Calculated properties

r2SCAN on HSE06 geometries predicts that the (v_Ga + Mn_Ga) complex in GaN (charge -2, spin 3/2, about Cs symmetry, nucleus: Ga with 4 N at 1.85 to 1.98 Å, 3.17 Å from the atom with the most spin, mean of 2 alike) (remark: may be spin-contaminated) has a ⁶⁹Ga quadrupolar coupling constant CQ of -30.8 MHz and a Voronoi atomic spin population ρ of 0.011 electrons.

HSE06 hybrid DFT predicts that S_O in beta-Ga2O3 (#12) (charge +3, spin 1/2, on the O site with 3 Ga at a mean 1.91 Å, about C1 symmetry, nucleus: Ga with 3 O at 1.78 to 1.81 Å and 1 S at 2.36 Å, 2.36 Å from the atom with the most spin) (remark: this charge is never the stable one) has a ⁶⁹Ga quadrupolar coupling constant CQ of 63.2 MHz, an asymmetry parameter η of 0.16, a Voronoi atomic spin population ρ of -0.001 electrons, an integrated s spin density inside the atomic PAW sphere of -0.002 electrons, a p-projected spin magnetization within the atom's PAW sphere of -0.004 electrons and an integrated d spin density inside the atomic PAW sphere of 0.001 electrons.